TlSO2F [P2_1/m]; HSE; calculated energy gap 5.08 eV
shandite (Ni3Pb2S2); PBEsol+U; calculated gap between the highest occupied and lowest unoccupied levels 0.000 eV
BaCaLa2Rh [P2/m], Sr(Ca), 1-in-6 replacement; r2SCAN+D3(BJ)-ATM; substitution energy 0.22 eV
Sc6RuP2 [P-62m]; LDA; DOS within ~0.2 eV of EF 1.175 states/eV per atom
Ga2Se3 [C2/m], Pb(Ga) (4-fold site), 1-in-12 replacement; HSE06+D3(BJ); calculated largest energy gap near the Fermi level 1.806 eV; calculated gap between the highest occupied and lowest unoccupied levels 0.000 eV; vs experimental value: undoped Ga2Se3 (β, Cc): band gap = 1.98 eV (300 K, indirect, optical absorption)
TiMoC [R3m]; r²SCAN; lattice constant a 5.960 Å; length of lattice vector c 14.80 Å
Sr2Cu3Ga4Ge [P-4m2], Si(Ga) (site 1 of 3), doped with 25% silicon; GGA-PBEsol; DOS within ~0.4 eV of EF 0.329 states/eV per atom
SrClBr [Pm], V(Cl)[0] (4-fold site), supercell of 24 atoms; GGA-PBEsol; total spin moment per cell 1 μB; highest spin moment of any atom 0.027 μB
ScAl2B3N6 [Cm], B(i)[0], 36-atom supercell, referenced to the pure elements; r2SCAN+D3(BJ)-ATM (remark: doubtful: a reported test of magnetic order or of stability may not show what is said of it); formation energy E_f 0.66 eV
HfSSe, neutral S vacancy in a sheet, 36-atom cell; HSE (remark: doubtful: the k-mesh, or the interpolation on it, may be too coarse); IP 4.77 eV
Ruddlesden-Popper Ba2SnO4 [I4/mmm]; LDA; calculated energy gap 2.74 eV
Bi2Al4O9 [Pbam]; DD-PBE0; calculated largest energy gap near the Fermi level 4.962 eV; calculated gap between the highest occupied and lowest unoccupied levels 4.962 eV